When a C atom (in C3H8AlO2; bonded to 3 H and C; one of 2 alike) of the adsorbed product of the step O-AlMe(OiPr)* + H2O → O-Al(OH)(OiPr)* + CH4 (earlier: AlMe2(OiPr) monomer binds at O-H and loses Me as CH4) on hexagonal La2O3(0001) hydroxylated to 10.0 OH groups/nm² (adsorbed at a surface density of 0.83 × 10¹⁴ per cm²) is calculated with r2SCAN+rVV10 (remark: one of several forms of this termination; the surface is metastable, as it has a lower form; the product may have lower forms), the bond length C-H is 1.09 Å, the bond length C-C is 1.52 Å and the height above the adsorbate-free surface's top heavy atom is 1.8 Å.
When an antimony substitutional on silicon in sinoite (Si2N2O) (spin-polarized, total moment 0 μB at charge state -1 and 1 μB at charge state -2) is calculated with HISS (remark: one charge is never the lowest (negative U); the same atoms are lower as another defect; such values missed their lab check), the vertical photoionization energy (electron release from charge -2) is 2.73 eV and the vertical emission energy if radiative (hole capture at charge -2) is 4.70 eV.
We ran RPBE//rev-vdW-DF2 on the reaction Rh(CH2CHCHCH2)(Cp)* → Rh(CH2CHCHCH)(Cp)* + H* on Rh(111) precovered with 1.9 (Cp) per nm² (simulation cell of 1.57 nm² in the surface plane) and found that its energy of the transition state relative to the gas-phase reactant is 2.18 eV.
We ran harmonic transition-state theory on rev-vdW-DF2 on the decomposition of chemisorbed or physisorbed RuCl2 to surface-bound RuCl and Cl on Al/Ru-terminated RuAl(110) (remark: this method missed its lab check on barriers; the barrier may be too low, as DFT didn't follow the whole path) and found that its log10 of the forward rate constant in s⁻¹ (200 °C) is 8.0, its log10 of the forward rate constant in s⁻¹ (300 °C) is 8.8, its log10 of the forward rate constant in s⁻¹ (400 °C) is 9.3 and its log10 of the backward rate constant in s⁻¹ (300 °C, per site at unit coverages) is 6.0.
We ran PBEsol ΔSCF on r2SCAN+rVV10 geometries on an O atom (in C9H21O3Ti; bonded to C and Ti, and to In of the surface; one of 2 alike) of the adsorbed product of the step O-H* + Ti(OiPr)4 → O-Ti(OiPr)3* + iPrOH on hydroxylated bixbyite In2O3(111), with 3.4 bridging OH per nm² (coverage 0.56 per nm²) (remark: its lab check passed, but had no case like this; the product may have lower forms) and found that its core-level O 1s binding energy (from the vacuum level of the adsorbate-free surface, calibrated to one measured line) is 535.88 eV and its core-level O 1s binding-energy shift (relative to the substrate's own line) is 1.83 eV.
We ran r2SCAN ΔSCF on r2SCAN+rVV10 geometries on a surface O atom (bonded to H and Si, and to Sr of the adsorbate; 0.1 Å above the adsorbate-free surface's top heavy atom) beside intact adsorbed Sr(C5Me5)2 on α-cristobalite SiO2(101) surface with 4.9 single silanol groups per nm² (adsorbed at a surface density of 0.61 × 10¹⁴ per cm²) (remark: its lab check passed, but had no case like this; at best metastable, as a reacted form is lower) and found that its core-level O 1s binding energy (from the vacuum level of the adsorbate-free surface, calibrated to one measured line) is 538.59 eV, its core-level O 1s binding-energy shift (relative to the substrate's own line) is 0.62 eV, its initial-state part of the O 1s shift (relative to the substrate's own line) is 0.32 eV and its final-state (screening) part of the O 1s shift (relative to the substrate's own line) is 0.30 eV.
When an O atom (neighbours Ga at 1.98 Å (which has 6 O), Ga at 1.99 Å (4 O), In at 2.12 Å (4 O), In at 2.20 Å (5 O); 2.56 Å from the defect) at an O vacancy holding one H (charge 0; as H on metal; the missing O was bonded to 1 In and 2 Ga; nearest metals Ga at 1.7 Å, Ga at 2.1 Å, In at 3.0 Å, Ga at 3.2 Å and Ga at 3.3 Å) in amorphous oxide with a metal composition of In:Ga:Zn = 1:4:1 is calculated with LAK on r2SCAN geometries (remark: not checked against measurements; a learned potential made the glass; it may ionize in a larger cell; this form is never the stable one in HSE06), the isotropic ¹⁷O hyperfine coupling is -101 MHz, the principal ¹⁷O hyperfine value (smallest in size) is -89.0 MHz, the principal ¹⁷O hyperfine value (middle in size) is -89.0 MHz and the principal ¹⁷O hyperfine value (largest in size) is -126 MHz.
When the first transition state in the aqueous oxidation of the Ge-Si bond of GeH2(OH)-SiH3 (a cluster model of SiGe) by peracetic acid with HF (3 further explicit waters, etchant at 1 mol/L, its parts already together, multistep oxidation; at this point: Si-O forms) is calculated with B3LYP-D4/C-PCM, the Ge-Si distance (bond to the leaving group) is 2.396 Å and the magnitude of the imaginary frequency is 74 cm-1.
When a Ga atom (bonded to 4 O; 2.66 Å from the defect) at interstitial H (charge -1; as H on metal; nearest metals Ga at 1.7 Å, Ga at 1.9 Å, Ga at 2.7 Å, Ga at 3.3 Å and Ga at 3.4 Å) in Ga-Zn-O in the amorphous phase (Ga:Zn at. ratio 5:1) is calculated with DFT (r2SCAN) (remark: not checked against measurements; a learned potential made the glass; usually not the lowest form at this charge; without the cell's charged background, about 0.2 eV higher per unit of positive charge; with the core hole its sign may differ), the initial-state Ga 1s binding-energy shift (relative to its element's mean in the defect-free film) is 0.01 eV and the initial-state Ga 1s binding-energy shift (relative to the same atom without the defect) is -0.08 eV.
We ran RPBE//r2SCAN+rVV10 on the etch step *AlF + *O + HF(g) + HF(g) → *AlF-F + *O-H + HF(g), where F is shared with Al (HF splitting its H-F bond over AlF and O, with a second HF as the proton's relay) on fluorinated (1-102) surface of α-Al2O3, with terminal and bridging F at 8.2 and 8.2 nm⁻² respectively (at a site with one Al that starts bonded to O at 1.83, O at 1.85, O at 1.88, O at 1.94, O at 2.00 and F at 1.93 Å, 1.22 nm² cell) (remark: not checked against measurements; other bonds change too; the product isn't quite the equation's; the surface is metastable, as it has a lower form) and found that its reaction energy (from the separated reactants to the separated products) is -1.02 eV, its reaction energy (from the separated reactants to the adsorbed products, before desorption) is -1.27 eV and its desorption energy of the gaseous product is 0.25 eV.
When a C atom (in C4H10N; bonded to 3 H and C; one of 3 alike) of the adsorbed product of the step SiH2(NHtBu)2 → SiH2(NHtBu)* + NHtBu* on clean (100) surface of TiN (adsorbed at a surface density of 0.86 × 10¹⁴ per cm²) is calculated with r2SCAN+rVV10 (remark: the program warned about the relaxation's electronic state; the product may have lower forms), the bond length C-H is 1.09 Å, the bond length C-C is 1.54 Å and the height above the adsorbate-free surface's top heavy atom is 3.8 Å.
When the oxygen–vacancy pair in C (Fd-3m, cubic) (spin-polarized, total moment 0 μB at charge state +2 and 1 μB at charge state +1) is calculated with DFT (r2SCAN) (remark: may be a broken-symmetry spin state; one charge would lose its carrier to a band; such energies were too low in their lab check), the vertical emission energy if radiative (electron capture at charge +2) is 4.29 eV and the vertical photoionization energy (hole release from charge +2) is 0.07 eV.
When Cd-substituted GaAlAs2 (P-4m2, 3.12% of Al atoms replaced, dopant density 3.4×10²⁰ cm⁻³) (non-SOC calculation, ordered alloy host at its undoped r2SCAN lattice constants, periodic neutral impurity array) is calculated with DFT (r2SCAN) (remark: not checked against measurements), the Fermi level below the valence band edge is 0.111 eV and the Fermi level below the conduction band edge is 1.482 eV.
When the etch step HBr(g) → Br (on 1 W) + H (on 1 O) (HBr splitting its H-Br bond, starting over W and O) on bare monoclinic WO3(001) (1.08 nm² cell) is calculated with r2SCAN+rVV10 (remark: not checked against measurements), the adsorption energy before reaction (negative if bound) is -0.63 eV and the reaction energy (from the separated reactants to the product) is -0.74 eV.
We ran HISS on Al on Ga's site near the interface of amorphous SiO2 on β-Ga2O3(-201) (β-Ga2O3, 2.5 Å from interface 1) (remark: one site in one model; includes a wider rearrangement of the stack; involves a charge at which the stack's own anions bond to each other; the same calculation in HSE06 missed its lab check) and found that its transition level above valence band of β-Ga2O3 (+2/0) is 1.82 eV.
When the reaction Ti(CH3)2Cp2* → Ti(cyclo[CCHCHCHCH])(CH3)2(Cp)* + H* on Si/Ti-terminated C54-TiSi2(131) (axes a < b < c) is calculated with optB88-vdW//rev-vdW-DF2 (remark: the same calculation in rev-vdW-DF2 missed its lab check), the activation barrier from the adsorbed reactant is 0.93 eV and the energy of the transition state relative to the gas-phase reactant is -1.01 eV.
We ran ωB97X-D3(BJ) on Rh(CH2CHCH2)(CO)2 + PH3 → Rh(PH2)(CO)2 + CH3CHCH2 (gas-phase protonolysis) and found that its Rh-P distance (new bond in the first product) is 2.27 Å, its Rh-P Mayer bond order (new bond in the first product) is 0.99, its Hirshfeld charge on the Rh in the first product is 0.16 e, its H-C distance (new bond in the second product) is 1.10 Å and its H-C Mayer bond order (new bond in the second product) is 0.96.
We ran DD-r2SCAN on a sulfur substitutional on oxygen in rutile SnO2 (total magnetic moment 0 μB for q = +6 and 1 μB for q = +5, metastable configuration at q = +5) (remark: it has rearranged away from the named sites; one charge is never the lowest (negative U); the same atoms are lower as another defect; an unsure charge correction) and found that its transition level above valence band (+6/+5) is 2.28 eV and its transition level below conduction band (+6/+5) is 1.71 eV.
We ran r2SCAN ΔSCF on r2SCAN+rVV10 geometries on an N atom (in H7NSi3; bonded to 3 Si) of reacted trisilylamine (split into H8NSi3 (on Hf and O) and H (on Hf)) on bare m-HfO2(001) surface (adsorbed at a surface density of 0.95 × 10¹⁴ per cm²) (remark: not checked against measurements; the surface is metastable, as it has a lower form; other products may be lower) and found that its core-level N 1s binding-energy shift (relative to N bonded to 3 Si in gaseous SiH3(NSi2H6)) is -0.80 eV, its initial-state part of the N 1s shift (relative to N bonded to 3 Si in gaseous SiH3(NSi2H6)) is 0.57 eV and its final-state (screening) part of the N 1s shift (relative to N bonded to 3 Si in gaseous SiH3(NSi2H6)) is -1.37 eV.
When an O atom (bonded to 1 H at 0.96 Å, 1 Zn at 1.92 Å and 1 In at 2.19 Å; bonded to the added H; 5.9 Å into the amorphous InGaZn4O7 from the interface) at Sn on Zn's site with added H (charge +1; 6.2 Å into the amorphous InGaZn4O7 from the interface) in a stack of amorphous Al2O3 film on amorphous InGaZn4O7 is calculated with PBEsol ΔSCF on HSE06 geometries (remark: atoms' shifts narrowly missed their lab check; one small model of the interface; includes a wider rearrangement of the stack), the core-level O 1s binding-energy shift (relative to the same atom without the defect) is 1.85 eV, the initial-state part of the O 1s shift (relative to the same atom without the defect) is 0.94 eV and the final-state (screening) part of the O 1s shift (relative to the same atom without the defect) is 0.91 eV.
When a gadolinium substitutional on gallium in luzonite Ga0.75Al0.25As (P-43m, cubic) (ordered alloy) is calculated with hybrid DFT (HSE06), the distance from the Gd atom to its nearest neighbour, As (charge 0) is 2.75 Å and the displacement of the Gd atom from the lattice site (charge 0) is 0.06 Å.
We ran CCSD(T)//ωB97X-D3(BJ) on the gas-phase dissociative ionization e⁻ + AsMe2Ph → AsMePh⁺ + CH3 + 2 e⁻ (remark: not checked against measurements) and found that its thermochemical threshold energy at 0 K is 9.90 eV.
When a silicon substitutional on zinc neighboring hydrogen in an interstitial position in wurtzite ZnO (P6_3mc, hexagonal) (spin-polarized, total moment 1 μB at charge state +2 and 0 μB at charge state +1) is calculated with DD-r2SCAN (remark: one charge is never the lowest (negative U); the pair isn't bound at some charges), the transition level above valence band (+2/+1) is 1.60 eV and the transition level below conduction band (+2/+1) is 1.75 eV.
We ran DFT (r2SCAN) on an In atom (bonded to 5 O; 2.74 Å from the defect) at an O vacancy holding two H (charge 0; as two H on metals; the missing O was bonded to 3 In; nearest metals In at 1.9 Å, In at 2.1 Å, In at 2.3 Å, In at 3.1 Å and Ga at 3.4 Å) in amorphous oxide with a metal composition of In:Ga:Zn = 2:1:1 (remark: not checked against measurements; a learned potential made the glass; with the core hole its sign may differ) and found that its initial-state In 1s binding-energy shift (relative to its element's mean in the defect-free film) is 0.49 eV and its initial-state In 1s binding-energy shift (relative to the same atom without the defect) is 0.05 eV.
When brittle cleavage parallel to the (101) crystallographic plane of O2 Zr1 (P4_2/nmc, tetragonal) (tetragonal phase, oxygen-terminated faces on both sides of a cut between planes 1.17 Å apart) is calculated with DFT (r2SCAN) (remark: not checked against measurements), the relaxed work of separation (both faces together, in the 1×1 cell) is 2.53 J/m², the rigid work of separation (both faces together, unrelaxed) is 2.77 J/m², the peak traction (in rigid separation) is 24.7 GPa, the opening at the peak traction is 0.39 Å and the rigid work of separation per broken bond is 0.99 eV.
When the gas-phase ligand exchange TaH2Br3 + SiH4 → TaH3Br2 + SiH3Br is calculated with ωB97M-V//ωB97X-D3(BJ) (remark: not checked against measurements), the activation enthalpy at 298 K (from separated reactants, singlet path) is 75.8 kJ/mol.
When R3m γ-InSe with 3.12% Br_Se (Br concentration 5.3×10²⁰ cm⁻³) (layered bulk, ordered neutral dopant array, 3m site with 3 nearest In in its layer's upper half along z, undoped-host r2SCAN+rVV10 cell, no SOC) is calculated with TASK on r2SCAN+rVV10 geometries (remark: not checked against measurements; another form is close in energy, and other methods may prefer it; the sampled k-points may miss some valleys), the Fermi level above the conduction band edge (undoped host with as many electrons in jellium) is 0.687 eV.
When diffusion of interstitial boron in C1 N1 Ti2 (I4_1/amd, tetragonal) is calculated with RPBE on rescaled r2SCAN geometries (remark: not checked against measurements), the migration barrier for diffusion within the (001) plane (without zero-point energy) is 1.13 eV and the migration barrier for diffusion within the (001) plane (with zero-point energy from r2SCAN) is 1.11 eV.
We ran HSE06-D3//r2SCAN+rVV10 on SiH(NMe2)3 adsorbed on fluorinated rutile TiO2(110), with 5.2 terminal F and 5.2 bridging F per nm² (coverage 0.87 per nm², reacted: SiC6H19N3F (with F from the surface, unbound), 1 Si-H bond opened and 1 N-H bond formed) (remark: not checked against measurements; electrons probably enter the slab's conduction band, so it's sensitive to the cell and method; depends on the slab's thickness; the surface is metastable, as it has a lower form; other products may be lower) and found that its reactive adsorption energy from the gas (negative if exothermic) is -2.98 eV.
When H2O2-induced Ge–N bond breaking without O–O dissociation at an oxidized germanium nitride surface in water (cluster model: GeF3-NHGe(OH)3) (3 additional explicit water molecules, 1 M etchant, associative mechanism) is calculated with r2SCAN-D4/SMD//B3LYP-D4 (remark: this method missed its lab check; the change with temperature is unreliable; rough, as its top isn't a saddle), the log10 of the Eyring rate per bond in s⁻¹ (80 °C, 1 mol/L of etchant) is 5.6.
We ran RPBE//rev-vdW-DF2 on the reaction Pt(CH2CHCH2)2* → Pt(CH2CHCH2)(CH2CHCH)* + H* on Si-terminated PtSi(011) (axes b < a < c) precovered with 3.8 CH3 per nm² (simulation cell of 1.58 nm² in the surface plane) (remark: the barrier may be too high, as the path starts above the reactants' lowest state; the layer rearranges into a higher form than its reference, and a lower one may exist; the barrier may be too low, as DFT didn't follow the whole path) and found that its energy of the transition state relative to the gas-phase reactant is 1.12 eV and its energy of the transition state less that on the clean surface, both relative to the gas is 2.58 eV.
We ran hybrid DFT (HSE06) on N_O near the a-Al2O3/a-InGaZnO4 interface (at a depth of 2.6 Å in amorphous Al2O3 from interface 2, 2-fold coordinated by Al) (remark: one site in one model; a metastable level; the glass itself may hold the carrier; not converged with the cell's size; its depth differs with its charge; this method missed its lab check) and found that its transition level above valence band of amorphous InGaZnO4 (+3/+2) is 0.52 eV, its transition level below conduction band of amorphous InGaZnO4 (+3/+2) is 2.10 eV, its transition level above valence band of amorphous Al2O3 (+3/+2) is 0.30 eV and its transition level below conduction band of amorphous Al2O3 (+3/+2) is 5.14 eV.